Computed values

According to DFT-HSE06, LiTaO2 (P63/mmc) (temperature: 300) has a Tr(κL)/3 of the isotope-pure crystal at 300 K from the phonon Boltzmann equation with HSE06 of 23.30 W/(m·K), a four-phonon scattering fraction for heat-carrying phonons at 300 K (BTE, HSE06) of 11.7 % and a cutoff MFP giving half of the total lattice thermal conductivity at 300 K by the BTE with the HSE06 hybrid functional of 36.7 nm.
According to DFT-HSE06, LiNaO4Ta2 (P-3m1) (temperature: 300) has a Tr(κL)/3 of the isotope-pure crystal at 300 K from the phonon Boltzmann equation with HSE06 of 26.30 W/(m·K), a four-phonon scattering fraction for heat-carrying phonons at 300 K (BTE, HSE06) of 10.0 % and a cutoff MFP giving half of the total lattice thermal conductivity at 300 K by the BTE with the HSE06 hybrid functional of 43.2 nm.
According to DFT-HSE06, Ge8SZn (Imm2) (temperature: 300) has a Tr(κL)/3 of the isotope-pure crystal at 300 K from the phonon Boltzmann equation with HSE06 of 18.30 W/(m·K), a four-phonon scattering fraction for heat-carrying phonons at 300 K (BTE, HSE06) of 8.5 %, a cutoff MFP giving half of the total lattice thermal conductivity at 300 K by the BTE with the HSE06 hybrid functional of 193.5 nm and a κL enhancement of the isotopically pure crystal over natural abundance at 300 K in HSE06 of 6.3 %.
At the DFT-HSE06 level, Al4Be6C11N4Si8 (P3m1) (temperature: 300) shows a Tr(κL)/3 of the isotope-pure crystal at 300 K from the phonon Boltzmann equation with HSE06 of 128.74 W/(m·K), a four-phonon scattering fraction for heat-carrying phonons at 300 K (BTE, HSE06) of 2.0 % and a cutoff MFP giving half of the total lattice thermal conductivity at 300 K by the BTE with the HSE06 hybrid functional of 172.7 nm.